First-principles data

crystal & case & method & remark & ¹¹⁵In nuclear quadrupole coupling constant (C_Q) [MHz] & EFG tensor asymmetry \\
\hline
amorphous In2O3 & In atom (bonded to 5 O at 2.02 to 2.32 Å), undefected host, quenched structure no. 5 & DFT-r2SCAN & such values missed their lab check, which had only other elements; a learned potential made the glass & -316 & 0.53 \\
a-In–Ga–Zn–O with cation ratio In:Ga:Zn = 2:3:1 & In atom (bonded to 5 O; to 4 O without the defect; 2.59 Å from the defect) at interstitial H (charge +1; as a hydroxyl; nearest metals Ga at 2.5 Å, In at 2.6 Å, In at 2.6 Å, In at 2.8 Å and Zn at 3.2 Å) & DFT-r2SCAN & such values missed their lab check, which had only other elements; a learned potential made the glass; includes a lasting rearrangement of the glass & -340 & 0.66 \\